Computed values

When FE Hf0.5Zr0.5O2(111) (Pca2_1) between (111)-oriented platinum plates with no voltage across them (6 cation planes thick, ordered alloy, fcc Pt strained to fit the film, abrupt single-domain model, polarization counted from cubic fluorite, with 1/2 H added for each outermost cation at its top interface, polarized toward the top interface, at the interface that the polarization points toward) is calculated with r2SCAN+rVV10 (remark: not checked against measurements; an electrode reconstructed), the interfacial separation (outermost film cations to first electrode plane) is 2.84 Å, the out-of-plane buckling of the electrode's atomic layer adjacent to the film is 0.43 Å, the net charge of the nearer electrode half by Bader partitioning, normalised to interface area is -2.52 e/nm², the average net charge on the film's outermost hydrogen atoms from Bader analysis is 0.27 e, the average net charge on the film's outermost oxygen atoms from Bader analysis is -1.27 e and the largest outward offset of the film's H from its terminal cation layer is 1.89 Å.